First-principles data

crystal, symmetry, functional, result
kyanite (Al2O5Si), -, r²SCAN, mean on site force constant (Al) 338 N/m; mean on site force constant (Si) 737 N/m; mean on site force constant (O) 341 N/m
orthorhombic ordered Mg0.5Zn0.5F2, "Pnc2, orthorhombic", r²SCAN, mean on site force constant (Mg) 189 N/m; mean on site force constant (Zn) 181 N/m; mean on site force constant (F) 120 N/m
monoclinic Cu2In2S5Zn, "Cm, monoclinic", r²SCAN, mean on site force constant (Cu) 57 N/m; mean on site force constant (Zn) 102 N/m; mean on site force constant (In) 157 N/m; mean on site force constant (S) 144 N/m
orthorhombic Al5P3S3, "Pmm2, orthorhombic", r²SCAN, mean on site force constant (Al) 191 N/m; mean on site force constant (P) 209 N/m; mean on site force constant (S) 151 N/m
rhombohedral Ba2BrN, "R-3m, rhombohedral", r2SCAN+rVV10, mean on site force constant (Ba) 75 N/m; mean on site force constant (N) 52 N/m; mean on site force constant (Br) 40 N/m
rhombohedral Gd7O12, "R-3, rhombohedral", r²SCAN, mean on site force constant (Gd) 170 N/m; mean on site force constant (O) 120 N/m
orthorhombic GdLiO2, "Pnma, orthorhombic", r²SCAN, mean on site force constant (Li) 79 N/m; mean on site force constant (Gd) 233 N/m; mean on site force constant (O) 145 N/m
FeC4O4·2H2O, R-3, r2SCAN+U+rVV10, mean on site force constant (Fe) 178 N/m; mean on site force constant (H) 251 N/m; mean on site force constant (C) 784 N/m; mean on site force constant (O) 460 N/m
triclinic C8H16N2O8S2, "P-1, triclinic", r2SCAN+rVV10, mean on site force constant (C) 825 N/m; mean on site force constant (H) 220 N/m; mean on site force constant (O) 449 N/m; mean on site force constant (N) 981 N/m; mean on site force constant (S) 285 N/m
orthorhombic As2BaCaMg, "Cmc2_1, orthorhombic", r2SCAN+rVV10, mean on site force constant (Ba) 60 N/m; mean on site force constant (Ca) 79 N/m; mean on site force constant (Mg) 88 N/m; mean on site force constant (As) 90 N/m
BiZrTaO6, P-31c, r²SCAN, mean on site force constant (Bi) 128 N/m; mean on site force constant (Zr) 348 N/m; mean on site force constant (Ta) 462 N/m; mean on site force constant (O) 189 N/m
orthorhombic C2H6KN4O4P, "Fdd2, orthorhombic", r2SCAN+rVV10, mean on site force constant (K) 30 N/m; mean on site force constant (C) 928 N/m; mean on site force constant (P) 992 N/m; mean on site force constant (O) 387 N/m; mean on site force constant (N) 794 N/m; mean on site force constant (H) 260 N/m
Rb2Cd(CO3)2, R-3m, r²SCAN, mean on site force constant (Rb) 57 N/m; mean on site force constant (Cd) 128 N/m; mean on site force constant (C) 842 N/m; mean on site force constant (O) 359 N/m
trigonal bismuth telluride (Bi2Te3), "P-3m1, trigonal", r2SCAN+rVV10, mean on site force constant (Bi) 73 N/m; mean on site force constant (Te) 66 N/m
C2H6NiO6, P21/c, r2SCAN+U+rVV10, mean on site force constant (Ni) 219 N/m; mean on site force constant (H) 244 N/m; mean on site force constant (C) 934 N/m; mean on site force constant (O) 479 N/m
ZnMn2O6, P-31m, r2SCAN+U, mean on site force constant (Zn) 98 N/m; mean on site force constant (Mn) 298 N/m; mean on site force constant (O) 197 N/m
ZnMnGa4Se8, P-4, r2SCAN+rVV10, mean on site force constant (Zn) 94 N/m; mean on site force constant (Mn) 110 N/m; mean on site force constant (Ga) 158 N/m; mean on site force constant (Se) 134 N/m
perovskite holmium scandate, -, r²SCAN, mean on site force constant (Ho) 229 N/m; mean on site force constant (Sc) 282 N/m; mean on site force constant (O) 181 N/m
RbTcF8, P4/nmm, r²SCAN, mean on site force constant (Rb) 28 N/m; mean on site force constant (Tc) 847 N/m; mean on site force constant (F) 174 N/m
tetragonal CaF8LiU, "I-4, tetragonal", r2SCAN+U, mean on site force constant (Li) 62 N/m; mean on site force constant (Ca) 135 N/m; mean on site force constant (U) 505 N/m; mean on site force constant (F) 106 N/m
luzonite-type In0.25Ga0.75P, -, r²SCAN, mean on site force constant (In) 170 N/m; mean on site force constant (Ga) 158 N/m; mean on site force constant (P) 192 N/m
orthorhombic HfInMnS3, "Cmcm, orthorhombic", r²SCAN, mean on site force constant (Mn) 93 N/m; mean on site force constant (In) 20 N/m; mean on site force constant (Hf) 144 N/m; mean on site force constant (S) 124 N/m
brannerite-type manganese metavanadate, -, r2SCAN+U, mean on site force constant (Mn) 121 N/m; mean on site force constant (V) 597 N/m; mean on site force constant (O) 238 N/m
cubic AlIrMgTi, "F-43m, cubic", r²SCAN, mean on site force constant (Mg) 138 N/m; mean on site force constant (Ti) 206 N/m; mean on site force constant (Ir) 168 N/m; mean on site force constant (Al) 147 N/m
monoclinic AgO6ScSi2, "C2/c, monoclinic", r²SCAN, mean on site force constant (Ag) 61 N/m; mean on site force constant (Sc) 267 N/m; mean on site force constant (Si) 703 N/m; mean on site force constant (O) 315 N/m
Bi3Ru3O11, Pn-3, r²SCAN, mean on site force constant (Bi) 141 N/m; mean on site force constant (Ru) 483 N/m; mean on site force constant (O) 192 N/m
orthorhombic cobalt(III) phosphate (CoPO4), "C222_1, orthorhombic", r2SCAN+U, mean on site force constant (Co) 327 N/m; mean on site force constant (P) 926 N/m; mean on site force constant (O) 343 N/m
CaCuAs, P63/mmc, r²SCAN, mean on site force constant (Ca) 69 N/m; mean on site force constant (Cu) 88 N/m; mean on site force constant (As) 125 N/m
Ba4PdTi2O10, Cmce, r²SCAN, mean on site force constant (Ba) 96 N/m; mean on site force constant (Pd) 608 N/m; mean on site force constant (Ti) 381 N/m; mean on site force constant (O) 169 N/m
rhombohedral nickel bromide (NiBr2), "R-3m, rhombohedral", r2SCAN+U+rVV10, mean on site force constant (Ni) 104 N/m; mean on site force constant (Br) 85 N/m
orthorhombic CoO4PdZn, "Imma, orthorhombic", r2SCAN+U, mean on site force constant (Zn) 148 N/m; mean on site force constant (Co) 203 N/m; mean on site force constant (Pd) 584 N/m; mean on site force constant (O) 213 N/m
tetragonal AsCuGa2S2, "I-4m2, tetragonal", r²SCAN, mean on site force constant (Cu) 59 N/m; mean on site force constant (Ga) 164 N/m; mean on site force constant (As) 206 N/m; mean on site force constant (S) 146 N/m